Relaxed structures from a DFT study of one Kr atom in amorphous Zr2Al2O7

They can include metastable forms, forms that only their symmetry keeps from distorting, and reference structures, such as a clean host or a free molecule. Many lattices were held, and may come from another functional. Learned potentials proposed many of the starting structures, and made any amorphous part.

A cell of the film with one added Kr (20 Al, 1 Kr, 70 O and 20 Zr atoms), relaxed in r2SCAN+rVV10:
111
Lattice="10.6867 0.0143 -0.0203 0.0135 10.9245 -0.0034 -0.0197 -0.003 10.4677" pbc="T T T"
O 7.912 8.083 0.008
O 8.629 0.477 0.146
O 5.799 2.483 0.131
Al 4.021 2.907 0.218
O 3.458 1.166 0.304
Zr 2.915 7.467 0.292
O 7.579 4.481 0.443
O 5.891 10.319 0.524
O 0.453 1.046 0.671
O 1.799 5.678 0.825
O 9.532 6.22 0.75
Al 9.41 4.442 1.149
O 4.871 4.355 1.307
O 2.646 3.214 1.413
Zr 5.617 6.265 1.414
O 10.37 9.502 1.544
O 4.595 8.029 1.653
O 7.864 9.759 1.827
Zr 6.796 3.045 1.9
Zr 8.807 7.894 1.868
O 8.922 2.848 2.026
Zr 9.177 0.562 2.099
Zr 2.059 1.339 2.079
O 2.057 10.172 2.18
O 2.185 7.654 2.327
Al 6.207 10.602 2.251
O 7.334 6.516 2.351
O 7.147 1.142 2.457
Al 1.089 5.975 2.513
O 10.565 4.602 2.583
Al 0.901 8.827 2.698
O 4.37 0.2 2.786
Zr 3.674 4.08 3.037
O 10.531 7.275 3.042
O 0.206 1.522 3.13
O 4.693 5.903 3.225
Zr 3.858 9.088 3.166
O 5.256 2.695 3.312
Al 10.231 3.138 3.556
O 7.162 4.351 3.602
O 5.969 9.509 3.624
O 2.741 2.278 3.777
O 2.159 5.323 3.897
O 8.207 8.001 3.949
Al 7.513 6.117 4.115
O 8.756 10.64 4.17
O 0.83 9.12 4.385
Zr 4.237 1.203 4.644
O 9.047 2.512 4.819
Al 6.254 3.355 4.818
O 4.09 7.953 4.815
Al 7.37 9.473 4.763
Al 4.573 6.214 4.993
O 4.669 4.206 5.158
Zr 9.923 7.862 5.158
O 3.271 10.373 5.201
Al 9.463 0.832 5.349
O 0.435 3.82 5.254
O 8.896 5.91 5.288
O 6.301 6.429 5.425
O 6.034 1.641 5.494
Al 1.714 5.293 5.661
O 0.566 0.658 5.768
Al 1.461 9.94 5.792
O 0.643 6.625 6.072
O 7.17 4.007 6.193
O 6.005 9.861 6.181
O 3.232 2.152 6.307
Zr 9.191 4.067 6.276
O 8.241 8.763 6.254
Al 4.132 9.012 6.265
O 3.456 5.916 6.384
O 0.013 9.209 6.646
O 8.599 0.358 6.793
Zr 1.192 2.371 6.774
O 2.429 8.767 6.878
Al 6.933 5.692 6.961
Zr 3.983 3.844 7.192
O 1.89 4.289 7.208
O 9.927 2.611 7.402
Al 6.716 8.655 7.432
Zr 6.563 0.81 7.458
O 4.961 8.09 7.566
Al 9.257 9.773 7.656
O 5.478 2.599 7.87
O 5.484 5.203 7.939
Zr 0.985 7.613 7.924
O 7.281 7.086 7.993
Kr 2.493 0.256 8.115
O 8.253 4.867 8.121
Al 4.356 6.602 8.286
O 9.698 8.126 8.415
O 5.137 0.037 8.538
O 0.095 5.79 8.63
O 7.544 9.867 8.556
O 7.851 2.057 8.748
O 1.185 2.469 8.84
O 2.631 6.573 8.81
O 10.449 10.692 8.87
Zr 6.73 3.599 9.103
O 3.463 3.854 9.284
Zr 8.877 6.571 9.274
Zr 9.891 1.788 9.403
Zr 1.402 4.487 9.502
O 1.029 8.172 10.011
O 4.751 6.659 10.057
Al 4.432 10.746 10.118
O 10.263 3.687 10.274
O 3.134 9.498 10.256
Al 7.534 9.894 10.399
Zr 1.04 10.113 10.426

A cell of the film with one added Kr (20 Al, 1 Kr, 70 O and 20 Zr atoms), relaxed in r2SCAN+rVV10:
111
Lattice="10.6867 0.0143 -0.0203 0.0135 10.9245 -0.0034 -0.0197 -0.003 10.4677" pbc="T T T"
O 8.58 0.436 0.107
O 3.335 1.126 0.082
O 5.68 2.557 0.115
Al 3.917 2.903 0.236
O 7.938 3.853 0.344
O 5.848 10.449 0.289
Zr 2.815 7.98 0.517
O 0.388 0.887 0.642
O 1.741 5.815 0.715
O 9.448 6.084 0.776
Al 9.502 4.222 1.133
O 4.747 4.43 1.361
Zr 5.423 6.336 1.439
O 2.63 3.074 1.501
O 1.985 9.928 1.547
O 7.655 9.635 1.741
Zr 6.817 2.951 1.866
Zr 8.734 7.847 1.867
O 4.487 8.27 1.891
O 10.089 9.478 1.941
Zr 9.152 0.445 2.086
Zr 2.031 1.206 2.144
Al 6.134 10.493 2.071
O 8.999 2.689 2.173
O 7.07 1.044 2.309
O 7.211 6.451 2.29
O 2.054 7.583 2.409
O 10.575 4.53 2.54
Al 1.028 5.971 2.473
Al 0.88 8.899 2.642
O 3.779 0.281 2.916
Zr 3.637 4.064 3.138
O 0.202 1.363 3.182
O 5.223 2.579 3.191
O 10.457 7.275 3.191
O 4.583 5.962 3.357
Zr 3.663 9.211 3.53
Al 10.257 3.055 3.562
O 7.13 4.281 3.579
O 5.784 9.804 3.647
O 2.018 5.243 3.773
O 2.577 2.353 3.897
O 8.001 7.967 3.918
Al 7.327 6.06 4.047
O 8.663 10.631 4.117
O 1.532 9.448 4.155
Zr 4.156 1.394 4.739
Al 7.238 9.564 4.703
Al 6.314 3.219 4.785
O 9.048 2.465 4.857
Al 4.448 6.505 5.027
O 4.62 3.639 5.187
O 0.343 3.823 5.209
Zr 9.715 7.684 5.151
O 4.008 8.177 5.231
Al 9.458 0.783 5.255
O 6.163 1.53 5.431
O 8.657 5.905 5.41
O 6.166 6.361 5.394
O 3.375 10.57 5.478
Al 1.574 5.189 5.557
O 0.525 0.664 5.767
Al 1.533 10.069 5.801
O 3.318 5.542 5.929
O 0.604 6.626 6.061
O 7.167 3.921 6.168
O 8.171 8.804 6.164
O 6.035 9.911 6.159
Zr 9.202 3.974 6.299
O 10.613 9.21 6.298
O 3.205 2.045 6.565
O 8.592 0.429 6.723
Al 6.976 5.628 6.818
Al 4.182 9.533 6.838
Zr 1.245 2.215 6.871
Zr 3.931 3.868 7.2
O 1.767 4.21 7.289
Al 6.73 8.726 7.32
O 2.272 9.321 7.288
Zr 6.552 0.92 7.36
Al 9.145 9.821 7.515
O 10.074 2.805 7.62
O 5.451 2.636 7.901
O 5.479 5.238 7.869
O 7.173 7.096 7.887
Zr 0.689 7.928 7.897
O 5.073 8.245 7.856
O 8.273 4.903 8.045
O 4.777 0.015 8.062
Kr 2.909 6.644 8.225
O 9.461 8.104 8.186
O 7.456 9.946 8.473
O 1.282 1.47 8.698
O 7.81 2.066 8.653
O 10.317 10.573 8.704
O 0.122 6.007 8.776
Al 5.618 6.794 8.873
Zr 6.706 3.723 9.147
O 3.287 3.85 9.334
Zr 8.765 6.519 9.335
Zr 9.794 1.621 9.361
Zr 1.327 4.598 9.613
O 1.074 8.481 9.848
O 3.312 9.566 9.83
Zr 1.455 10.587 9.847
Al 4.447 10.881 9.784
O 6.643 5.875 10.066
O 4.446 6.98 10.227
O 10.524 3.498 10.292
Al 7.53 9.909 10.306
O 8.074 8.182 10.374

A cell of the film with one added Kr (20 Al, 1 Kr, 70 O and 20 Zr atoms), relaxed in r2SCAN+rVV10:
111
Lattice="10.6867 0.0143 -0.0203 0.0135 10.9245 -0.0034 -0.0197 -0.003 10.4677" pbc="T T T"
Al 3.897 2.622 0.092
O 8.709 0.542 0.151
O 5.669 2.566 0.167
O 5.985 10.542 0.22
O 7.74 4.183 0.399
Zr 2.704 7.73 0.408
O 0.529 0.932 0.628
O 9.427 6.142 0.742
O 1.641 5.724 0.834
Al 9.478 4.322 1.1
O 2.825 2.916 1.496
O 1.994 9.935 1.511
O 4.972 4.439 1.629
O 7.693 9.609 1.662
Zr 5.294 6.389 1.766
O 4.41 8.267 1.808
Zr 6.775 3.062 1.924
Zr 8.859 7.871 1.868
Al 6.22 10.544 2.01
Zr 9.162 0.529 2.137
O 8.952 2.814 2.124
O 10.114 9.578 2.106
Zr 2.004 1.159 2.195
O 7.103 1.104 2.28
O 7.195 6.502 2.334
O 2.062 7.551 2.398
O 10.526 4.609 2.587
Al 1.046 5.965 2.599
Al 0.931 8.911 2.638
O 3.823 0.315 2.881
O 0.153 1.474 3.184
Zr 3.682 3.995 3.186
O 10.506 7.32 3.226
O 5.288 2.559 3.319
Zr 3.704 9.251 3.44
Al 10.198 3.154 3.594
O 4.496 6.004 3.551
O 5.841 9.8 3.57
O 7.125 4.334 3.699
O 2.59 2.334 3.937
O 2.078 5.191 3.875
O 8.065 7.971 3.952
Al 7.405 6.101 4.138
O 1.653 9.572 4.068
O 8.619 10.711 4.115
Al 7.286 9.546 4.676
Zr 4.19 1.385 4.765
O 9.001 2.52 4.888
Al 6.325 3.252 4.887
O 4.597 3.701 5.241
Al 4.495 6.573 5.212
Zr 9.769 7.695 5.241
O 4.039 8.239 5.168
Al 9.462 0.824 5.257
O 0.333 3.847 5.266
O 8.778 5.872 5.405
O 6.178 1.54 5.515
O 6.231 6.392 5.518
O 3.432 10.588 5.45
O 0.553 0.706 5.71
Al 1.669 5.181 5.653
Al 1.593 10.109 5.748
O 0.755 6.651 6.011
O 6.083 9.808 6.13
O 8.252 8.835 6.16
O 0.062 9.246 6.203
O 7.115 3.96 6.324
O 3.41 5.707 6.258
Zr 9.191 4.01 6.37
O 3.237 2.008 6.589
O 8.642 0.406 6.731
Al 4.23 9.454 6.715
Zr 1.26 2.222 6.842
Al 6.908 5.649 7.043
O 2.39 9.31 7.227
Zr 3.957 3.81 7.258
O 1.847 4.183 7.261
Al 6.78 8.612 7.306
Zr 6.604 0.798 7.371
Al 9.311 9.787 7.473
O 10.111 2.81 7.634
O 4.994 8.022 7.664
Zr 1.104 7.769 7.803
O 7.43 7.098 7.888
O 9.79 8.054 7.933
O 5.453 2.514 7.964
O 4.866 10.757 8.014
O 5.442 5.244 8.114
O 8.253 4.871 8.207
O 7.537 9.863 8.461
O 0.127 5.883 8.623
Al 4.336 6.628 8.579
O 1.335 1.45 8.665
O 7.873 1.965 8.684
O 2.567 6.595 8.711
O 10.374 10.595 8.719
Zr 6.794 3.527 9.128
Zr 9.06 6.675 9.2
O 3.292 3.74 9.334
Zr 9.97 1.645 9.384
Zr 1.446 4.708 9.589
Al 4.521 10.659 9.73
O 1.055 8.473 9.822
O 3.422 9.319 9.815
Zr 1.543 10.512 9.852
Kr 6.347 7.78 10.217
O 10.532 3.595 10.28
O 8.87 8.461 10.331
Al 7.806 9.978 10.275
O 3.35 0.918 10.374
O 4.231 6.424 10.397

A cell of the film with one added Kr (20 Al, 1 Kr, 70 O and 20 Zr atoms), relaxed in r2SCAN+rVV10:
111
Lattice="10.6867 0.0143 -0.0203 0.0135 10.9245 -0.0034 -0.0197 -0.003 10.4677" pbc="T T T"
O 3.444 1.09 0.035
O 8.624 0.405 0.148
O 8.296 3.372 0.107
Al 3.952 2.823 0.201
O 5.743 2.756 0.178
O 5.906 10.434 0.206
Zr 2.719 7.924 0.39
O 0.382 0.938 0.7
O 1.726 5.876 0.836
O 9.415 5.975 0.762
Al 9.697 4.16 1.081
O 2.743 3.038 1.501
O 4.659 4.693 1.49
O 1.954 9.965 1.511
O 7.653 9.549 1.708
Zr 5.195 6.622 1.825
O 4.525 8.567 1.831
Zr 6.939 2.922 1.907
Zr 8.801 7.797 1.869
O 10.106 9.45 1.954
Al 6.123 10.394 2.018
Zr 9.183 0.411 2.099
O 7.06 1.01 2.248
Zr 2.033 1.228 2.162
O 9.033 2.749 2.264
O 7.087 6.572 2.412
O 2.215 7.627 2.441
O 0.01 4.489 2.586
Al 1.109 5.977 2.585
Al 0.927 8.883 2.628
O 3.799 0.337 2.901
O 0.202 1.371 3.237
O 5.299 2.655 3.203
Zr 3.675 4.091 3.161
O 10.566 7.284 3.176
Zr 3.649 9.288 3.528
Al 10.305 3.085 3.635
O 4.508 6.085 3.596
O 7.178 4.323 3.651
O 5.844 9.813 3.661
O 2.59 2.388 3.884
O 2.095 5.256 3.905
O 8.13 7.958 3.938
O 1.566 9.531 4.107
O 8.692 10.636 4.074
Al 7.4 6.088 4.154
Zr 4.16 1.432 4.725
Al 7.314 9.528 4.698
Al 6.313 3.27 4.831
O 9.06 2.479 4.914
Al 9.513 0.776 5.222
O 4.602 3.717 5.207
Zr 9.798 7.69 5.218
O 4.025 8.258 5.226
O 0.373 3.833 5.285
Al 4.492 6.598 5.265
O 6.158 1.546 5.409
O 8.788 5.865 5.394
O 3.413 10.61 5.435
O 6.239 6.401 5.522
Al 1.663 5.18 5.671
O 0.569 0.697 5.785
Al 1.566 10.097 5.778
O 0.725 6.636 6.049
O 3.372 5.704 6.247
O 8.236 8.734 6.175
O 6.099 9.798 6.151
O 7.113 3.938 6.293
Zr 9.208 3.985 6.331
O 0.033 9.219 6.266
O 8.594 0.304 6.613
O 3.198 2.037 6.55
Al 4.211 9.482 6.731
Zr 1.239 2.206 6.959
Al 6.901 5.632 7.027
Zr 3.945 3.833 7.239
O 2.378 9.276 7.203
Zr 6.568 0.712 7.252
O 1.84 4.188 7.316
Al 6.769 8.577 7.355
Al 9.263 9.784 7.5
O 10.056 2.798 7.676
O 5.007 8.088 7.666
Zr 1.08 7.767 7.838
O 5.447 2.468 7.899
O 5.379 5.272 7.997
O 7.359 7.054 7.969
O 4.813 10.792 7.999
O 8.271 4.834 8.14
O 9.761 8.093 8.065
O 7.841 1.741 8.546
O 7.506 9.837 8.45
O 0.173 5.903 8.646
Al 4.408 6.729 8.589
O 10.29 10.671 8.726
O 1.329 1.46 8.762
O 2.635 6.676 8.771
Zr 6.869 3.348 8.979
Zr 9.042 6.613 9.18
O 3.392 3.842 9.338
Zr 9.833 1.732 9.493
Zr 1.56 4.794 9.607
Al 4.459 10.777 9.725
O 3.258 9.53 9.756
O 0.985 8.501 9.852
Zr 1.397 10.573 9.877
O 0.143 3.542 10.323
O 4.484 6.99 10.338
O 8.327 8.18 10.348
Al 7.612 9.869 10.274
Kr 6.756 5.651 10.383

A cell of the film with one added Kr (20 Al, 1 Kr, 70 O and 20 Zr atoms), relaxed in r2SCAN+rVV10:
111
Lattice="10.6867 0.0143 -0.0203 0.0135 10.9245 -0.0034 -0.0197 -0.003 10.4677" pbc="T T T"
O 3.267 0.973 0.026
O 8.614 0.377 0.09
O 5.553 2.588 0.098
Kr 1.565 5.348 0.175
O 5.86 10.38 0.222
O 7.815 3.907 0.379
Zr 2.794 7.926 0.581
O 9.434 5.996 0.712
O 0.411 0.758 0.92
Al 9.483 4.14 0.977
Zr 5.317 6.43 1.239
O 2.903 3.08 1.463
O 5.313 4.486 1.633
O 2.055 9.857 1.603
O 3.401 6.013 1.73
O 7.643 9.603 1.739
Zr 6.779 3.037 1.902
Zr 8.713 7.75 1.915
O 4.449 8.448 1.86
O 1.3 7.406 2.021
Al 6.144 10.485 1.995
Zr 9.082 0.437 2.079
Zr 2.025 1.365 2.139
O 7.025 1.056 2.181
O 8.959 2.677 2.17
O 7.119 6.576 2.168
O 9.994 9.472 2.272
O 10.665 4.434 2.357
Al 0.898 8.994 2.61
O 3.675 0.438 2.931
Al 0.746 5.951 2.893
Zr 3.793 4.393 3.015
O 5.287 2.668 3.33
O 0.365 1.657 3.411
O 10.04 6.907 3.446
Al 10.052 3.178 3.508
Zr 3.724 9.363 3.535
O 4.977 6.132 3.643
O 7.241 4.415 3.687
O 5.749 10.04 3.652
O 2.63 2.58 3.934
O 2.114 5.426 3.912
Al 6.813 6.227 3.902
O 7.791 7.981 3.999
O 1.62 9.258 4.156
O 8.56 10.742 4.205
Zr 4.264 1.434 4.716
Al 7.192 9.611 4.709
Al 6.314 3.371 4.833
O 9.09 2.456 4.941
O 0.165 4.118 4.985
O 4.63 3.941 5.208
O 4.115 8.318 5.198
Al 4.519 6.64 5.308
Zr 9.562 7.636 5.298
Al 9.424 0.772 5.387
O 3.349 10.626 5.43
O 6.173 1.648 5.503
Zr 1.344 2.382 5.547
Al 1.704 5.434 5.627
O 6.245 6.529 5.622
O 0.534 0.566 5.757
Al 1.53 9.959 5.802
O 0.69 6.785 5.945
O 8.708 5.989 5.954
O 7.177 3.954 6.25
O 8.162 8.9 6.218
O 6.05 9.985 6.163
O 3.311 5.91 6.348
O 10.639 9.188 6.329
O 3.149 2.048 6.376
Zr 9.19 4.032 6.355
O 1.819 4.067 6.807
Al 4.153 9.503 6.766
Al 7.08 5.679 6.903
O 8.763 0.477 6.982
Zr 3.947 3.904 7.143
O 2.346 9.152 7.196
Al 6.716 8.728 7.323
Zr 6.487 0.932 7.403
O 10.343 2.765 7.382
Al 9.237 9.692 7.547
O 5.038 8.223 7.732
Zr 0.881 7.704 7.843
O 5.372 2.62 7.908
O 5.476 5.206 7.863
O 7.176 7.137 8.005
O 4.752 10.912 8.04
O 9.613 7.967 8.093
O 8.221 4.82 8.208
O 0.123 5.673 8.369
O 7.472 9.903 8.493
O 7.74 2.12 8.606
Zr 1.023 3.607 8.734
Al 5.456 6.793 8.752
O 10.365 10.406 8.795
Zr 9.634 1.407 9.044
O 1.14 1.536 8.954
O 3.102 3.581 9.098
Zr 6.613 3.782 9.187
Zr 8.846 6.486 9.284
Al 4.422 10.733 9.747
O 1.14 8.3 9.78
O 3.237 9.503 9.806
O 4.161 6.948 9.937
Zr 1.43 10.577 9.923
O 6.475 5.942 10.031
O 10.221 3.256 10.079
Al 7.579 9.834 10.3
O 8.294 8.188 10.38
Al 3.785 2.663 10.453

A cell of the film with one added Kr (20 Al, 1 Kr, 70 O and 20 Zr atoms), relaxed in r2SCAN+rVV10:
111
Lattice="10.6867 0.0143 -0.0203 0.0135 10.9245 -0.0034 -0.0197 -0.003 10.4677" pbc="T T T"
O 8.638 0.331 0.093
O 5.578 2.535 0.125
Kr 1.433 5.259 0.173
O 5.893 10.345 0.247
O 7.719 4.085 0.37
Zr 2.829 7.734 0.38
O 9.467 6.006 0.674
O 0.384 0.786 0.985
Al 9.456 4.16 0.959
O 2.927 3.055 1.445
Zr 5.342 6.564 1.488
O 5.363 4.549 1.576
O 3.409 5.944 1.635
O 7.691 9.568 1.744
O 2.087 9.981 1.68
Zr 6.794 3.076 1.914
Zr 8.813 7.739 1.911
O 4.299 8.378 1.891
O 1.367 7.396 1.956
Al 6.23 10.514 2
Zr 9.131 0.439 2.08
O 7.082 1.081 2.185
Zr 2.002 1.396 2.199
O 8.939 2.753 2.157
O 7.231 6.511 2.19
O 10.047 9.476 2.245
O 10.625 4.508 2.403
Al 0.953 8.972 2.579
O 3.746 0.553 2.925
Al 0.82 5.976 2.918
Zr 3.825 4.362 2.964
O 5.313 2.733 3.295
O 0.354 1.792 3.429
O 10.182 6.993 3.517
Zr 3.707 9.471 3.463
Al 9.969 3.288 3.57
O 5.802 9.958 3.603
O 5.068 6.108 3.656
O 7.326 4.405 3.773
O 2.649 2.663 3.93
O 2.194 5.462 3.943
Al 6.957 6.203 3.988
O 7.867 7.921 4.031
O 1.653 9.277 4.136
O 8.592 10.742 4.206
Zr 4.29 1.541 4.725
Al 7.256 9.554 4.698
Al 6.456 3.351 4.938
O 9.092 2.518 5.016
O 0.161 4.215 5.06
O 4.09 8.341 5.105
O 4.724 3.8 5.274
Al 4.591 6.708 5.267
Al 9.429 0.81 5.393
Zr 9.679 7.607 5.414
O 3.429 10.684 5.361
O 6.256 1.596 5.472
Zr 1.302 2.454 5.528
O 0.553 0.613 5.678
Al 1.806 5.472 5.678
O 6.282 6.501 5.694
Al 1.551 10.046 5.739
O 8.725 5.997 6.042
O 0.855 6.831 6.118
O 6.115 9.91 6.145
O 3.494 5.868 6.329
O 8.209 8.824 6.263
O 0.01 9.244 6.295
O 3.102 2.033 6.379
O 7.2 3.964 6.415
Zr 9.277 4.119 6.602
Al 4.24 9.55 6.633
O 1.89 4.095 6.827
O 8.784 0.412 6.974
Al 7.017 5.693 7.081
Zr 3.966 3.826 7.164
O 2.43 9.35 7.162
O 10.456 2.612 7.328
Zr 6.545 0.806 7.354
Al 6.746 8.607 7.386
O 4.998 8.146 7.534
Al 9.32 9.637 7.531
O 5.372 2.481 7.885
Zr 1.228 7.893 7.893
O 9.841 7.893 8.018
O 4.821 10.808 8.027
O 5.405 5.195 8.108
O 10.533 5.211 8.176
O 7.269 7.105 8.161
O 8.101 4.832 8.374
Al 4.493 6.753 8.453
O 7.49 9.852 8.5
O 7.775 2.022 8.59
Zr 1.037 3.512 8.725
O 2.746 6.827 8.764
O 10.431 10.37 8.78
Zr 9.692 1.323 9.062
O 1.156 1.483 9.059
O 3.126 3.527 9.114
Zr 6.639 3.559 9.13
Zr 9.003 6.507 9.193
Al 4.466 10.653 9.737
O 3.281 9.415 9.824
O 1.046 8.44 9.934
Zr 1.468 10.55 10.048
O 10.162 3.18 10.088
O 4.879 7.102 10.118
Al 7.609 9.773 10.304
Al 3.807 2.595 10.448
O 8.39 8.16 10.382
O 3.301 0.903 10.46

A cell of the film (20 Al, 70 O and 20 Zr atoms), relaxed in r2SCAN+rVV10:
110
Lattice="10.6867 0.0143 -0.0203 0.0135 10.9245 -0.0034 -0.0197 -0.003 10.4677" pbc="T T T"
O 8.653 0.405 0.106
O 5.688 2.543 0.135
Zr 2.73 7.621 0.299
O 5.909 10.374 0.264
O 7.812 4.115 0.375
O 0.467 0.909 0.548
O 9.505 6.065 0.834
Al 9.529 4.252 1.114
O 2.903 2.953 1.363
O 3.079 5.75 1.42
O 5.25 4.516 1.541
Zr 5.2 6.493 1.517
O 1.997 10.109 1.55
O 7.7 9.624 1.736
O 1.258 7.451 1.797
Zr 6.797 3.134 1.934
O 4.04 8.212 1.934
Zr 8.792 7.769 1.966
Al 6.244 10.573 2.017
Zr 9.121 0.475 2.1
Zr 1.992 1.288 2.106
O 7.098 6.578 2.144
O 8.964 2.859 2.224
O 10.043 9.506 2.188
O 7.086 1.143 2.251
O 0.147 4.421 2.459
Al 0.963 9.033 2.47
Al 0.905 6.008 2.778
O 3.795 0.482 2.875
Zr 3.618 4.262 2.88
O 0.17 1.409 3.126
O 5.243 2.758 3.294
O 10.215 6.961 3.49
Zr 3.754 9.422 3.484
O 5.823 9.826 3.548
Al 10.274 3.103 3.578
O 4.923 6.065 3.623
O 2.523 2.564 3.829
O 7.205 4.421 3.775
O 2.169 5.488 3.939
Al 6.852 6.199 3.942
O 7.863 7.856 4.022
O 1.674 9.245 4.045
O 8.564 10.658 4.125
Zr 4.106 1.586 4.687
Al 7.248 9.5 4.697
O 9.116 2.433 4.925
Al 6.268 3.361 4.896
O 4.092 8.314 5.138
Al 9.454 0.719 5.248
O 0.336 3.902 5.191
O 4.56 3.788 5.283
Al 4.504 6.64 5.255
Zr 9.667 7.551 5.376
O 3.377 10.669 5.377
O 6.117 1.607 5.46
O 0.568 0.593 5.613
Al 1.714 5.253 5.647
O 6.224 6.445 5.658
Al 1.562 9.961 5.683
O 8.723 5.894 5.983
O 6.114 9.891 6.125
O 0.724 6.604 6.153
O 8.206 8.789 6.233
O 0.014 9.174 6.22
O 3.411 5.825 6.33
O 7.097 3.92 6.388
Zr 9.149 3.964 6.359
O 3.201 2.037 6.555
Zr 1.259 2.183 6.62
Al 4.23 9.53 6.649
O 8.715 0.4 6.786
O 1.886 4.163 7.127
Al 7.069 5.706 7.052
Zr 4.011 3.877 7.25
O 2.4 9.263 7.163
Zr 6.57 0.826 7.302
Al 6.758 8.623 7.392
Al 9.315 9.709 7.491
O 5.01 8.143 7.565
O 10.311 3.093 7.73
Zr 1.168 7.709 7.878
O 5.417 2.506 7.974
O 9.798 7.976 8.043
O 4.85 10.791 7.995
O 5.479 5.219 8.113
O 7.299 7.11 8.14
O 8.28 4.851 8.297
Al 4.546 6.753 8.503
O 7.52 9.879 8.488
O 1.288 1.603 8.578
O 7.892 2.007 8.588
O 10.436 10.562 8.667
O 2.775 6.695 8.83
O 0.292 5.85 8.908
Zr 6.784 3.559 9.117
Zr 1.178 4.119 9.11
Zr 9.86 1.524 9.285
O 3.22 3.738 9.275
Zr 9.011 6.604 9.293
Al 4.511 10.609 9.702
O 1.053 8.514 9.81
O 3.346 9.355 9.841
Zr 1.562 10.534 9.822
O 4.905 7.101 10.161
O 3.347 0.923 10.276
O 10.448 3.393 10.305
Al 7.635 9.836 10.307
Al 3.913 2.6 10.427
O 8.388 8.2 10.409

A cell of the film with one added Kr (20 Al, 1 Kr, 70 O and 20 Zr atoms), relaxed in r2SCAN+rVV10:
111
Lattice="10.9056 -0.0565 -0.1702 -0.058 10.5838 0.0321 -0.1712 0.032 10.5591" pbc="T T T"
Al 10.19 0.233 0.02
O 9.044 1.995 0.067
Al 7.285 2.362 0.139
O 3.387 5.107 0.122
O 0.703 9.903 0.105
O 5.86 6.31 0.187
O 0.119 7.489 0.43
Zr 10.041 5.782 0.535
Al 2.421 10.279 0.479
O 0.774 4.429 0.576
O 4.004 9.242 0.617
Zr 10.705 2.787 1.044
O 6.326 3.635 1.045
O 8.416 6.941 1.027
O 8.84 10.099 1.054
Zr 6.788 9.992 1.202
O 2.819 1.233 1.384
O 2.589 7.095 1.5
Zr 4.777 2.087 1.6
Al 6.105 5.279 1.595
O 7.271 1.524 1.831
O 9.393 4.133 1.841
Zr 2.323 5.071 1.939
O 0.037 0.915 1.97
O 6.175 8.225 2.166
O 5.165 0.202 2.343
Al 4.036 9.389 2.411
O 2.238 9.688 2.382
O 3.381 3.322 2.527
O 4.681 5.608 2.593
O 0.364 5.996 2.557
Zr 1.019 8.041 2.592
Al 9.513 10.496 2.704
O 10.153 8.82 2.838
O 0.857 3.286 2.95
Zr 8.284 7.758 2.856
O 7.07 5.916 2.996
Zr 1.958 1.466 3.248
O 7.862 9.803 3.258
Al 5.514 7.061 3.536
Zr 7.564 2.373 3.586
O 5.478 2.683 3.628
O 9.341 1.287 3.829
Zr 10.401 4.576 3.827
O 4.182 8.291 3.764
O 2.619 5.561 3.927
O 9.383 6.516 4.166
O 8.425 4.024 4.442
Zr 4.164 4.273 4.378
O 3.394 0.346 4.539
O 1.267 7.791 4.537
O 7.011 7.776 4.655
O 0.861 0.576 4.784
O 2.66 2.744 4.992
O 5.492 5.857 5.046
O 7.019 1.19 5.067
O 10.792 3.066 5.203
Zr 7.634 5.751 5.157
Al 10.372 1.369 5.334
Al 3.81 9.123 5.32
Zr 7.348 9.755 5.309
Al 2.248 6.491 5.463
Zr 4.998 1.432 5.552
O 0.623 5.431 5.569
O 9.407 9.152 5.673
O 5.369 9.881 5.71
Zr 10.606 7.497 5.931
O 5.231 3.426 6.011
Al 2.182 0.59 6.08
O 3.828 7.507 6.163
O 3.132 5.032 6.281
Zr 1.538 3.689 6.453
O 9.048 6.302 6.644
O 2.535 9.549 6.563
O 9.297 0.926 6.669
O 1.493 7.277 6.94
O 3.558 1.299 7.044
O 7.1 4.74 6.99
O 0.986 1.56 7.105
Zr 4.978 5.93 7.162
O 7.517 9.46 7.346
O 5.955 1.524 7.518
Al 9.273 9.79 7.463
Al 6.143 3.301 7.627
O 9.735 3.749 7.739
Al 2.863 8.176 7.703
Al 8.621 5.103 7.864
O 10.448 8.53 7.935
O 6.415 7.055 8.183
O 4.934 4.335 8.44
Al 6.301 8.804 8.377
O 4.637 9.342 8.413
Zr 9.118 2.046 8.459
O 2.202 3.38 8.481
O 3.72 6.719 8.528
Zr 4.537 0.737 8.801
Al 1.517 1.773 8.794
Kr 0.623 5.707 8.798
O 9.307 0.024 8.996
O 7.354 3.026 8.985
O 2.555 0.512 9.385
O 2.166 8.345 9.384
Al 3.577 3.95 9.459
O 8.491 5.787 9.471
Al 0.449 8.519 9.617
O 0.116 1.917 9.848
Al 7.178 6.961 10.013
O 6.863 8.746 10.049
O 4.168 2.463 10.153
O 6.083 0.879 10.305
Zr 3.719 7.231 10.474
